Compound	System	Theory	Remark	Ge 3d5/2 binding energy (referenced to the vacuum level of the adsorbate-free surface, calibrated to one measured line) [eV]	Ge 3d5/2 binding energy shift relative to the substrate peak [eV]
clean Ge(100)-p(2×2) with buckled dimers	surface Ge atom (bonded to H and 3 Ge; 0.4 Å below the adsorbate-free surface's top heavy atom) beside the adsorbed product of the step N2H4 → NHNH2* + H* (N2H4 dissociates at a bond to H), coverage 0.78 × 10¹⁴ cm⁻²	PBEsol ΔSCF on r2SCAN+rVV10 geometries	a 3p hole stands in for the 3d one; the product may have lower forms	33.63	-0.19